First-principles data

Calculations on ordered GaTe₀.₅Se₀.₅ (R3m) with r2SCAN+rVV10 yield a bulk modulus of 29 GPa.
Calculations on the Cu₆Ge(011̄5) surface (R3̄m) with r²SCAN yield a surface energy of 1.50 J/m².